Relaxed structures from a DFT study of a free-standing (101) film of 6 cation layers cut from anatase (I41/amd) TiO2; 2×1 cell, bare, doped with 1 Ta for Ti and 1 N for O per 39 Å² cell

They can include metastable forms, forms that only their symmetry keeps from distorting, and reference structures, such as a clean host or a free molecule. Many lattices were held, and may come from another functional. Learned potentials proposed many of the starting structures, and made any amorphous part.

A film (1 N, 47 O, 1 Ta and 23 Ti atoms), relaxed in r2SCAN+rVV10:
72
Lattice="7.5494 0 0 1.8873 5.1251 0 0 0 33.9" pbc="T T F"
O 3.774 3.164 6.991
O 7.549 3.163 6.992
O 3.774 0.15 7.641
O 7.549 0.149 7.641
Ti 3.774 4.763 7.856
Ti 7.549 4.762 7.855
O 1.887 1.601 8.396
O 5.661 1.601 8.396
Ti 3.774 1.985 8.406
Ti 7.549 1.985 8.408
O 3.774 3.825 9.361
O 7.549 3.826 9.362
O 3.774 1.579 10.448
O 7.549 1.579 10.449
Ti 3.773 3.33 11.293
Ti 7.548 3.328 11.291
O 1.886 3.735 11.373
O 5.661 3.735 11.372
O 1.887 0.102 11.924
O 5.661 0.103 11.923
Ti 3.775 0.475 12.008
Ti 7.548 0.473 12.014
O 3.774 2.285 12.832
O 7.548 2.286 12.833
O 3.774 0.096 13.967
O 7.548 0.097 13.968
Ti 3.774 1.897 14.76
Ti 7.548 1.895 14.755
O 1.886 2.284 14.866
O 5.661 2.284 14.867
O 3.774 3.766 15.429
O 7.548 3.767 15.432
Ti 5.661 4.145 15.538
Ti 1.885 4.139 15.551
O 3.771 0.838 16.328
O 7.551 0.839 16.326
O 1.889 3.782 17.477
O 5.657 3.781 17.473
Ti 7.546 0.471 18.243
Ti 3.775 0.475 18.256
O 1.886 0.85 18.376
O 5.661 0.855 18.361
O 3.775 2.332 18.938
O 7.547 2.334 18.932
Ti 5.663 2.72 19.039
Ti 1.883 2.704 19.07
O 1.874 4.538 19.83
O 5.673 4.524 19.833
O 5.661 2.341 20.975
O 1.887 2.36 20.976
Ti 1.881 4.145 21.736
Ti 5.668 4.158 21.777
O 3.773 4.53 21.855
O 7.551 4.517 21.892
O 3.782 0.888 22.418
O 7.541 0.903 22.412
Ti 5.667 1.299 22.515
Ti 1.881 1.233 22.577
O 1.908 3.091 23.363
O 5.643 3.061 23.36
N 1.882 0.804 24.484
O 5.664 0.844 24.469
Ta 1.884 2.639 25.343
Ti 5.666 2.707 25.378
O 7.535 3.094 25.387
O 3.787 3.076 25.455
Ti 3.781 5.038 26.039
Ti 7.542 5.079 26.005
O 1.858 4.529 26.236
O 5.688 4.513 26.214
O 5.668 1.559 26.829
O 1.88 1.527 26.909

A film (1 N, 47 O, 1 Ta and 23 Ti atoms), relaxed in r2SCAN+rVV10:
72
Lattice="7.5494 0 0 1.8873 5.1251 0 0 0 33.9" pbc="T T F"
O 3.785 3.154 7.023
O 7.56 3.155 7.023
O 3.785 0.14 7.673
O 7.559 0.14 7.673
Ti 3.785 4.753 7.888
Ti 7.559 4.754 7.888
O 1.897 1.592 8.427
O 5.672 1.592 8.427
Ti 3.785 1.976 8.438
Ti 7.56 1.976 8.438
O 3.784 3.816 9.393
O 7.559 3.816 9.393
O 3.785 1.568 10.479
O 7.56 1.568 10.479
Ti 3.784 3.317 11.324
Ti 7.559 3.317 11.323
O 1.897 3.723 11.404
O 5.672 3.723 11.405
O 1.897 0.091 11.954
O 5.672 0.091 11.954
Ti 3.785 0.463 12.042
Ti 7.56 0.462 12.041
O 3.784 2.273 12.863
O 7.558 2.273 12.863
O 3.784 0.083 13.997
O 7.558 0.083 13.997
Ti 3.783 1.88 14.791
Ti 7.557 1.883 14.787
O 1.895 2.27 14.897
O 5.67 2.269 14.897
O 3.783 3.752 15.459
O 7.557 3.752 15.46
Ti 1.896 4.127 15.571
Ti 5.67 4.129 15.573
O 3.781 0.823 16.357
O 7.558 0.823 16.357
O 1.896 3.765 17.503
O 5.669 3.764 17.501
Ti 3.783 0.454 18.286
Ti 7.554 0.46 18.277
O 1.894 0.837 18.399
O 5.67 0.836 18.396
O 3.782 2.316 18.966
O 7.557 2.317 18.962
Ti 1.896 2.696 19.075
Ti 5.669 2.702 19.08
O 1.892 4.512 19.86
O 5.671 4.51 19.856
O 1.892 2.329 21.004
O 5.673 2.326 21.001
Ti 5.679 4.14 21.81
Ti 1.884 4.158 21.783
O 3.78 4.525 21.894
O 7.559 4.523 21.901
O 3.785 0.885 22.463
O 7.554 0.881 22.466
Ti 1.898 1.259 22.547
Ti 5.668 1.296 22.576
O 1.89 3.057 23.374
O 5.675 3.063 23.362
O 1.9 0.811 24.478
O 5.663 0.846 24.5
O 3.815 3.11 25.308
O 7.522 3.088 25.344
Ti 5.665 2.709 25.432
Ta 1.893 2.787 25.421
Ti 3.776 5.046 26.04
Ti 7.56 5.075 26.054
O 5.67 4.479 26.294
N 1.895 4.551 26.286
O 1.952 1.553 26.877
O 5.616 1.579 26.863

A film (1 N, 47 O, 1 Ta and 23 Ti atoms), relaxed in r2SCAN+rVV10:
72
Lattice="7.5494 0 0 1.8873 5.1251 0 0 0 33.9" pbc="T T F"
O 3.768 3.167 6.993
O 7.542 3.166 6.995
O 3.768 0.153 7.642
O 7.543 0.153 7.643
Ti 3.768 4.767 7.857
Ti 7.543 4.765 7.858
O 1.88 1.604 8.399
O 5.655 1.604 8.399
Ti 3.768 1.988 8.408
Ti 7.542 1.988 8.412
O 3.767 3.83 9.363
O 7.543 3.83 9.364
O 3.767 1.584 10.45
O 7.542 1.584 10.452
Ti 3.766 3.337 11.292
Ti 7.543 3.33 11.295
O 1.88 3.74 11.376
O 5.654 3.74 11.374
O 1.88 0.107 11.926
O 5.655 0.108 11.926
Ti 3.769 0.479 12.008
Ti 7.541 0.478 12.021
O 3.767 2.291 12.833
O 7.541 2.292 12.835
O 3.767 0.103 13.968
O 7.542 0.103 13.972
Ti 3.765 1.91 14.754
Ti 7.545 1.896 14.763
O 1.88 2.29 14.87
O 5.655 2.291 14.868
O 3.768 3.772 15.431
O 7.542 3.774 15.433
Ti 5.657 4.148 15.533
Ti 1.877 4.147 15.562
O 3.765 0.846 16.327
O 7.543 0.846 16.33
O 1.88 3.789 17.48
O 5.655 3.791 17.474
Ti 3.76 0.497 18.236
Ti 7.547 0.465 18.261
O 1.881 0.856 18.377
O 5.653 0.863 18.364
O 3.767 2.341 18.929
O 7.542 2.341 18.942
Ti 5.661 2.717 19.023
Ti 1.875 2.718 19.093
O 1.875 4.543 19.833
O 5.656 4.535 19.835
O 5.643 2.345 20.967
O 1.894 2.363 20.982
Ti 5.628 4.193 21.727
Ti 1.893 4.119 21.786
O 3.77 4.526 21.88
O 7.538 4.524 21.876
O 3.772 0.886 22.439
O 7.54 0.909 22.412
Ti 5.676 1.259 22.461
Ti 1.872 1.277 22.647
O 5.637 3.048 23.364
O 1.885 3.1 23.371
N 1.856 0.84 24.519
O 5.689 0.816 24.46
Ta 5.631 2.712 25.34
Ti 1.881 2.608 25.386
O 7.548 3.087 25.405
O 3.748 3.087 25.453
Ti 7.608 5.018 26.006
Ti 3.72 5.085 26.073
O 5.678 4.511 26.217
O 1.847 4.538 26.276
O 5.64 1.513 26.843
O 1.872 1.566 26.907

A film (1 N, 47 O, 1 Ta and 23 Ti atoms), relaxed in r2SCAN+rVV10:
72
Lattice="7.5494 0 0 1.8873 5.1251 0 0 0 34" pbc="T T F"
O 3.8 3.202 7.007
O 7.574 3.203 7.007
O 3.799 0.188 7.657
O 7.574 0.188 7.657
Ti 3.799 4.801 7.872
Ti 7.574 4.801 7.872
O 1.912 1.639 8.41
O 5.687 1.639 8.411
Ti 3.8 2.023 8.422
Ti 7.574 2.023 8.421
O 3.799 3.863 9.377
O 7.574 3.862 9.377
O 3.799 1.615 10.462
O 7.574 1.614 10.462
Ti 3.798 3.362 11.306
Ti 7.573 3.363 11.308
O 1.911 3.768 11.387
O 5.686 3.768 11.387
O 1.911 0.137 11.935
O 5.686 0.137 11.935
Ti 3.798 0.507 12.024
Ti 7.573 0.509 12.022
O 3.798 2.319 12.846
O 7.573 2.317 12.847
O 3.797 0.126 13.977
O 7.573 0.126 13.979
Ti 3.797 1.925 14.769
Ti 7.572 1.924 14.774
O 1.91 2.311 14.879
O 5.685 2.312 14.879
O 3.797 3.796 15.442
O 7.572 3.795 15.439
Ti 1.91 4.173 15.55
Ti 5.685 4.169 15.554
O 3.798 0.866 16.336
O 7.572 0.862 16.341
O 1.905 3.801 17.484
O 5.689 3.807 17.482
Ti 3.796 0.499 18.257
Ti 7.572 0.492 18.271
O 1.908 0.876 18.375
O 5.686 0.878 18.381
O 3.796 2.359 18.944
O 7.573 2.353 18.953
Ti 1.91 2.741 19.053
Ti 5.685 2.736 19.062
O 1.914 4.541 19.843
O 5.681 4.563 19.833
O 1.911 2.352 20.996
O 5.683 2.387 20.98
Ti 1.928 4.118 21.787
Ti 5.662 4.157 21.75
O 3.793 4.538 21.894
O 7.577 4.549 21.88
O 3.781 0.932 22.425
O 7.59 0.912 22.449
Ti 1.907 1.324 22.599
Ta 5.687 1.299 22.725
O 1.896 3.069 23.378
O 5.699 3.144 23.379
O 1.927 0.813 24.489
N 5.669 0.821 24.589
O 3.797 3.047 25.443
Ti 1.904 2.661 25.501
O 7.57 3.04 25.501
Ti 5.686 2.601 25.581
Ti 3.815 4.98 26.01
Ti 7.557 4.979 26.118
O 1.934 4.469 26.285
O 5.658 4.488 26.332
O 1.907 1.477 26.873
O 5.685 1.482 26.993

A film (1 N, 47 O, 1 Ta and 23 Ti atoms), relaxed in r2SCAN+rVV10:
72
Lattice="7.5494 0 0 1.8873 5.1251 0 0 0 33.9" pbc="T T F"
O 3.777 3.17 6.984
O 7.549 3.171 6.985
O 3.776 0.157 7.634
O 7.55 0.158 7.632
Ti 3.775 4.77 7.845
Ti 7.551 4.77 7.849
O 1.887 1.608 8.388
O 5.663 1.608 8.391
Ti 3.775 1.991 8.402
Ti 7.55 1.993 8.4
O 3.773 3.836 9.353
O 7.552 3.833 9.355
O 3.773 1.589 10.442
O 7.55 1.588 10.444
Ti 3.773 3.337 11.278
Ti 7.549 3.338 11.286
O 1.887 3.744 11.367
O 5.661 3.745 11.363
O 1.886 0.112 11.919
O 5.662 0.111 11.917
Ti 3.774 0.479 12.012
Ti 7.55 0.484 12.005
O 3.776 2.299 12.823
O 7.545 2.295 12.828
O 3.777 0.111 13.961
O 7.544 0.108 13.966
Ti 3.771 1.91 14.736
Ti 7.55 1.909 14.756
O 1.885 2.3 14.854
O 5.661 2.294 14.868
O 3.771 3.78 15.422
O 7.549 3.778 15.43
Ti 1.887 4.157 15.538
Ti 5.658 4.144 15.555
O 7.562 0.847 16.327
O 3.757 0.864 16.315
O 1.883 3.792 17.482
O 5.659 3.816 17.464
Ti 3.766 0.482 18.204
Ti 7.552 0.481 18.254
O 5.659 0.861 18.34
O 1.884 0.849 18.386
O 7.556 2.34 18.918
O 3.761 2.354 18.909
Ti 1.887 2.729 19.052
Ti 5.655 2.676 19.082
O 5.676 4.572 19.837
O 1.87 4.534 19.856
O 1.886 2.349 21.004
N 5.656 2.293 20.982
Ta 5.656 4.105 21.764
Ti 1.889 4.17 21.795
O 3.757 4.54 21.901
O 7.561 4.528 21.935
O 3.755 0.913 22.526
O 7.561 0.883 22.508
Ti 5.669 1.323 22.564
Ti 1.878 1.361 22.589
O 1.881 3.071 23.399
O 5.662 3.063 23.444
O 1.879 0.81 24.514
O 5.658 0.802 24.548
Ti 1.882 2.639 25.478
Ti 5.656 2.624 25.504
O 3.769 3.024 25.473
O 7.544 3.023 25.486
Ti 3.771 4.986 26.015
Ti 7.542 4.983 26.036
O 1.887 4.473 26.242
O 5.651 4.471 26.252
O 1.885 1.464 26.885
O 5.654 1.46 26.916

A film (1 N, 47 O, 1 Ta and 23 Ti atoms), relaxed in r2SCAN+rVV10:
72
Lattice="7.5494 0 0 1.8873 5.1251 0 0 0 34" pbc="T T F"
O 3.783 3.147 7.016
O 7.557 3.147 7.016
O 3.782 0.133 7.667
O 7.557 0.133 7.666
Ti 3.782 4.746 7.878
Ti 7.557 4.746 7.881
O 1.895 1.585 8.418
O 5.67 1.585 8.42
Ti 3.783 1.967 8.432
Ti 7.557 1.968 8.432
O 3.782 3.81 9.385
O 7.558 3.809 9.386
O 3.782 1.562 10.472
O 7.558 1.562 10.473
Ti 3.782 3.311 11.31
Ti 7.558 3.31 11.316
O 1.896 3.716 11.397
O 5.67 3.717 11.395
O 1.895 0.085 11.946
O 5.67 0.085 11.946
Ti 3.783 0.452 12.038
Ti 7.557 0.456 12.038
O 3.783 2.27 12.854
O 7.557 2.269 12.857
O 3.782 0.081 13.99
O 7.555 0.08 13.993
Ti 3.778 1.885 14.766
Ti 7.559 1.879 14.782
O 1.894 2.27 14.888
O 5.669 2.27 14.89
O 3.78 3.752 15.453
O 7.557 3.75 15.457
Ti 1.894 4.129 15.577
Ti 5.669 4.117 15.575
O 3.777 0.83 16.343
O 7.56 0.825 16.351
O 1.894 3.775 17.509
O 5.667 3.778 17.499
Ti 3.77 0.476 18.237
Ti 7.565 0.461 18.281
O 1.894 0.848 18.395
O 5.667 0.85 18.38
O 3.775 2.329 18.956
O 7.56 2.326 18.964
Ti 1.893 2.716 19.104
Ti 5.668 2.67 19.085
O 5.669 4.546 19.842
O 1.892 4.534 19.864
O 1.894 2.367 21.022
O 5.667 2.357 20.987
Ti 1.896 4.178 21.821
Ta 5.666 4.157 21.799
O 3.766 4.55 21.912
O 7.57 4.562 21.905
O 3.768 0.939 22.476
O 7.569 0.921 22.486
Ti 1.869 1.381 22.651
Ti 5.69 1.278 22.805
O 1.871 3.1 23.404
O 5.688 3.104 23.423
O 1.903 0.814 24.523
N 5.661 0.786 24.574
O 3.776 3.026 25.455
O 7.556 3.007 25.524
Ti 1.888 2.639 25.558
Ti 5.667 2.566 25.568
Ti 3.8 4.955 26.032
Ti 7.538 4.952 26.11
O 1.918 4.447 26.32
O 5.639 4.462 26.323
O 1.9 1.446 26.915
O 5.655 1.451 26.984

A film (1 N, 47 O, 1 Ta and 23 Ti atoms), relaxed in r2SCAN+rVV10:
72
Lattice="7.5494 0 0 1.8873 5.1251 0 0 0 33.9" pbc="T T F"
O 3.779 3.193 6.996
O 7.554 3.191 6.991
O 3.779 0.179 7.642
O 7.554 0.181 7.64
Ti 7.554 4.792 7.848
Ti 3.779 4.793 7.86
O 1.892 1.629 8.398
O 5.666 1.631 8.398
Ti 3.779 2.015 8.41
Ti 7.553 2.012 8.411
O 3.776 3.854 9.366
O 7.556 3.861 9.357
O 7.557 1.613 10.448
O 3.775 1.609 10.455
Ti 3.78 3.36 11.299
Ti 7.55 3.357 11.275
O 1.891 3.762 11.381
O 5.665 3.768 11.366
O 1.893 0.131 11.93
O 5.664 0.135 11.92
Ti 3.781 0.506 12.013
Ti 7.55 0.493 12.029
O 3.794 2.312 12.841
O 7.536 2.331 12.827
O 3.778 0.122 13.984
O 7.552 0.147 13.961
Ti 7.547 1.92 14.714
Ti 3.784 1.918 14.768
O 1.891 2.307 14.844
O 5.666 2.296 14.894
O 3.787 3.788 15.423
O 7.543 3.803 15.414
Ti 1.887 4.117 15.583
Ti 5.669 4.17 15.556
O 7.572 0.898 16.336
O 3.761 0.86 16.36
N 1.886 3.742 17.49
O 5.667 3.802 17.518
Ta 7.549 0.431 18.252
Ti 3.781 0.489 18.283
O 1.904 0.859 18.44
O 5.65 0.876 18.402
O 3.791 2.333 19.022
O 7.537 2.362 19.042
Ti 1.901 2.762 19.09
Ti 5.657 2.791 19.127
O 1.888 4.54 19.935
O 5.664 4.545 19.894
O 1.891 2.338 21.086
O 5.657 2.342 21.053
Ti 1.884 4.113 21.918
Ti 5.663 4.137 21.888
O 3.774 4.512 21.961
O 7.549 4.511 21.958
O 3.777 0.875 22.519
O 7.546 0.877 22.527
Ti 1.884 1.276 22.59
Ti 5.665 1.286 22.588
O 5.662 3.04 23.439
O 1.885 3.04 23.465
O 1.887 0.787 24.535
O 5.658 0.789 24.525
Ti 1.884 2.62 25.499
Ti 5.659 2.621 25.488
O 3.773 3.005 25.502
O 7.546 3.005 25.499
Ti 3.772 4.968 26.035
Ti 7.546 4.969 26.027
O 5.66 4.459 26.246
O 1.883 4.459 26.251
O 1.883 1.439 26.909
O 5.66 1.441 26.898

A film (1 N, 47 O, 1 Ta and 23 Ti atoms), relaxed in r2SCAN+rVV10:
72
Lattice="7.5494 0 0 1.8873 5.1251 0 0 0 33.9" pbc="T T F"
O 3.782 3.2 6.989
O 7.556 3.2 6.982
O 3.782 0.185 7.638
O 7.557 0.186 7.635
Ti 7.557 4.8 7.846
Ti 3.783 4.798 7.857
O 1.895 1.637 8.39
O 5.669 1.637 8.391
Ti 3.782 2.022 8.403
Ti 7.557 2.021 8.396
O 3.781 3.859 9.361
O 7.557 3.863 9.351
O 3.777 1.609 10.447
O 7.561 1.615 10.437
Ti 3.782 3.354 11.297
Ti 7.555 3.368 11.279
O 1.896 3.77 11.366
O 5.667 3.767 11.364
O 1.895 0.134 11.928
O 5.668 0.139 11.912
Ti 3.78 0.506 12.009
Ti 7.558 0.51 11.995
O 3.788 2.307 12.833
O 7.55 2.332 12.818
O 7.548 0.148 13.948
O 3.789 0.107 13.982
Ti 7.531 1.895 14.726
Ti 3.801 1.837 14.758
O 1.899 2.287 14.858
O 5.665 2.281 14.89
O 3.804 3.784 15.414
O 7.537 3.796 15.408
Ti 5.663 4.153 15.638
Ta 1.902 4.149 15.687
O 7.57 0.904 16.347
O 3.769 0.837 16.363
O 5.667 3.766 17.516
N 1.895 3.766 17.559
Ti 7.557 0.399 18.395
Ti 3.775 0.468 18.362
O 1.894 0.837 18.444
O 5.667 0.848 18.412
O 3.789 2.298 19.041
O 7.546 2.333 19.056
Ti 1.88 2.697 19.133
Ti 5.689 2.691 19.124
O 5.671 4.509 19.902
O 1.888 4.527 19.964
O 1.895 2.324 21.096
O 5.664 2.318 21.055
Ti 1.891 4.115 21.918
Ti 5.666 4.122 21.885
O 3.781 4.499 21.977
O 7.552 4.496 21.976
O 3.781 0.863 22.522
O 7.552 0.865 22.543
Ti 1.892 1.267 22.612
Ti 5.666 1.271 22.601
O 5.664 3.023 23.442
O 1.894 3.023 23.474
O 1.899 0.772 24.547
O 5.66 0.777 24.535
Ti 1.892 2.612 25.505
Ti 5.666 2.61 25.495
O 3.78 2.995 25.513
O 7.552 2.996 25.504
Ti 7.553 4.959 26.039
Ti 3.781 4.959 26.05
O 1.89 4.448 26.261
O 5.668 4.447 26.261
O 1.889 1.431 26.918
O 5.669 1.432 26.907

A film (1 N, 47 O, 1 Ta and 23 Ti atoms), relaxed in r2SCAN+rVV10:
72
Lattice="7.5494 0 0 1.8873 5.1251 0 0 0 33.9" pbc="T T F"
O 3.779 3.193 6.986
O 7.553 3.198 6.984
O 3.78 0.183 7.634
O 7.552 0.182 7.631
Ti 3.78 4.793 7.845
Ti 7.551 4.798 7.849
O 1.89 1.634 8.389
O 5.666 1.633 8.39
Ti 3.777 2.018 8.409
Ti 7.554 2.016 8.395
O 3.78 3.863 9.353
O 7.55 3.856 9.355
O 3.781 1.616 10.446
O 7.55 1.61 10.442
Ti 3.781 3.348 11.283
Ti 7.547 3.371 11.278
O 1.888 3.767 11.359
O 5.666 3.766 11.372
O 1.889 0.138 11.918
O 5.665 0.132 11.916
Ti 3.772 0.502 12.04
Ti 7.558 0.5 11.987
O 3.77 2.333 12.829
O 7.555 2.312 12.828
O 3.785 0.147 13.962
O 7.544 0.115 13.966
Ti 7.53 1.941 14.721
Ti 3.788 1.891 14.753
O 1.885 2.297 14.863
O 5.665 2.298 14.864
O 3.769 3.8 15.421
O 7.555 3.781 15.423
Ti 1.904 4.135 15.494
Ti 5.657 4.151 15.633
O 7.546 0.849 16.338
O 3.772 0.895 16.352
O 1.883 3.767 17.513
N 5.663 3.784 17.51
Ti 3.778 0.405 18.247
Ta 7.526 0.489 18.277
O 1.896 0.874 18.416
O 5.64 0.866 18.431
O 7.553 2.341 19.029
O 3.761 2.377 19.056
Ti 5.628 2.818 19.104
Ti 1.955 2.719 19.156
O 1.894 4.531 19.91
O 5.645 4.553 19.934
O 1.869 2.335 21.07
O 5.673 2.338 21.09
Ti 1.871 4.128 21.93
Ti 5.663 4.129 21.882
O 3.766 4.512 21.973
O 7.545 4.513 21.967
O 3.767 0.882 22.533
O 7.545 0.87 22.54
Ti 1.887 1.264 22.607
Ti 5.653 1.299 22.605
O 1.879 3.039 23.458
O 5.655 3.041 23.466
O 1.88 0.792 24.541
O 5.656 0.786 24.546
Ti 1.878 2.624 25.51
Ti 5.655 2.625 25.497
O 3.765 3.01 25.51
O 7.543 3.008 25.515
Ti 3.768 4.969 26.044
Ti 7.54 4.976 26.049
O 1.881 4.462 26.265
O 5.652 4.462 26.262
O 1.88 1.442 26.916
O 5.652 1.447 26.916
